Task: estimate the r²SCAN result for interstitial Ti in RhSi (rhodium monosilicide) (Pnma, #62).
Answer: Bader charge of Ti 1.49 e, magnetic moment of Ti 0 μB, relaxation volume 19.8 Å³, shortest Ti-Rh distance 2.27 Å and shortest Ti-Si distance 2.52 Å